- Ba3In2O6 (space group I4/mmm): DFT (r2SCAN) percentage change in lattice constant a for a volume change of 1% 0.30, Δc/c (%) per 1% ΔV/V 0.41